Formula, Space group, Case, Functional, Total releasable HCl content by weight [%]
NH4Se2Cl3, "P-1, no. 2", "species: HCl, start: crystal", r2SCAN+D4, 38.7